First-principles data

We ran mTASK on CsNaBr2 (P4/nmm) (+0.75% biaxial strain in the (001) plane) and found that its conduction-band effective mass is 0.43 mₑ.

When C6N4 (tetracyanoethylene) (#14) (+1.6% biaxial strain in the (010) plane, other dimensions held) is calculated with MVS, the conduction-band effective mass is 1.54 mₑ.